DFT results

r2SCAN+rVV10 gives the reaction Sn-O + H2O → Sn-OH + H-O of one molecule with one Sn-O bond in SnO2 (amorphous) (for one 2.05 Å Sn–O linkage taken as typical, its target Sn having 6 bonds to O and its leaving O bridging 3 Sn at 102° and 130° to the linkage, with the molecule at the site before reaction) (remark: a learned potential made the glass; other bonds change too) a Sn···O separation of the attacked centre and the leaving atom of 2.42 Å, a Sn–O_mol distance at the attacked Sn of 2.90 Å, a distance between the O of the molecule and the transferred H of 1.04 Å and a d(O_leaving–H_transferred) of 1.42 Å.

r2SCAN+rVV10 predicts that the reaction Sn-O + NH3 → Sn-NH2 + H-O of one molecule with one Sn-O bond in ZnSnO3 (amorphous) (FS, typical bond of 2.04 Å, Sn bonded to 6 O, leaving O to 2 Sn and 1 Zn at 127° and 128° to it) (remark: a learned potential made the glass; other bonds change too) has a Sn···O separation of the attacked centre and the leaving atom of 3.44 Å, a Sn–N_mol distance at the attacked Sn of 2.25 Å, a distance between the N of the molecule and the transferred H of 2.66 Å and a d(O_leaving–H_transferred) of 1.00 Å.